According to DFT (r2SCAN), a neutral vacant nickel site in Ni2ZnAl2 in P-3m1 (30 atoms per supercell) has an average outward displacement of the defect's nearest neighbors of 0.005 Å and a largest displacement of a host atom of 0.114 Å.
At the DFT (r2SCAN) level, a neutral vacant platinum site (12-fold site) in Pt5InGe in P4/mmm (28 atoms per supercell) shows an average outward displacement of the defect's nearest neighbors of -0.038 Å and a largest displacement of a host atom of 0.103 Å.
At the DFT (r2SCAN) level, a neutral As-on-Sb antisite (site 2 of 5) in Ga5Al2As2Sb5 in P1 (28-atom cell) shows an average outward displacement of the defect's nearest neighbors of -0.140 Å and a largest displacement of a host atom of 0.171 Å.
At the DFT (r2SCAN) level, a neutral Si vacancy in CoTi2Si2 in P4/mbm (30-atom cell) shows an average outward displacement of the defect's nearest neighbors of -0.060 Å and a largest displacement of a host atom of 0.295 Å.
At the DFT (r2SCAN) level, neutral antisite boron on the phosphorus sublattice (site 2 of 6) in GaAlBP3 in P3m1 (48 atoms per supercell) shows an average outward displacement of the defect's nearest neighbors of 0.028 Å and a largest displacement of a host atom of 0.600 Å.
At the rVV10 level, neutral antisite gallium on the iodine sublattice (2-fold site) in GaI2 in C2/m (24 atoms per supercell) shows an average outward displacement of the defect's nearest neighbors of -0.309 Å and a largest displacement of a host atom of 0.996 Å.
According to hybrid DFT (HSE06), a neutral O vacancy (site 5 of 7) in Mg2Nb2O7 in P-1 (44-atom cell) has an average outward displacement of the defect's nearest neighbors of 0.068 Å and a largest displacement of a host atom of 0.230 Å.
According to DFT (r2SCAN), a neutral vacant copper site (site 1 of 3) in Ba2Cu4GeSb3 in P-4m2 (30 atoms per supercell) has an average outward displacement of the defect's nearest neighbors of 0.035 Å and a largest displacement of a host atom of 0.076 Å.
At the hybrid DFT (HSE06) level, neutral antisite zinc on the cadmium sublattice in Mg2CdZnO4 in P-4m2 (32 atoms per supercell) shows an average outward displacement of the defect's nearest neighbors of -0.167 Å and a largest displacement of a host atom of 0.168 Å.
At the DFT (r2SCAN) level, a neutral vacant iron site (site 1 of 5) in Fe7NiB4 in Amm2 (36 atoms per supercell) shows an average outward displacement of the defect's nearest neighbors of -0.033 Å and a largest displacement of a host atom of 0.127 Å.
At the DFT (r2SCAN) level, a neutral vacant selenium site in BaYAgS2Se in Cmcm (36 atoms per supercell) shows an average outward displacement of the defect's nearest neighbors of -0.218 Å and a largest displacement of a host atom of 0.798 Å.
According to DFT (r2SCAN), a neutral vacant bismuth site (5-fold site) in RhPt2Bi4 in C2/m (28 atoms per supercell) has an average outward displacement of the defect's nearest neighbors of 0.086 Å and a largest displacement of a host atom of 0.130 Å.
At the hybrid DFT (HSE06) level, a neutral vacant thallium site (site 2 of 2) in SrTl2SnCl6 in R3 (30 atoms per supercell) shows an average outward displacement of the defect's nearest neighbors of 0.278 Å and a largest displacement of a host atom of 1.567 Å.
At the DFT (PBEsol) level, neutral antisite aluminum on the gallium sublattice (site 2 of 4) in Ga2AlPSb2 in P1 (36 atoms per supercell) shows an average outward displacement of the defect's nearest neighbors of 0.004 Å and a largest displacement of a host atom of 0.014 Å.
According to r²SCAN+D3(BJ), a neutral vacant selenium site (site 2 of 3) in Pt2Se3 in C2/m (30 atoms per supercell) has an average outward displacement of the defect's nearest neighbors of -0.009 Å and a largest displacement of a host atom of 0.087 Å.
According to DFT (r2SCAN), a neutral vacant nickel site (next to 7 Ni, 2 Pd and 3 Pt) in PtPdNi3 in C2/m (30 atoms per supercell) has an average outward displacement of the defect's nearest neighbors of -0.020 Å and a largest displacement of a host atom of 0.061 Å.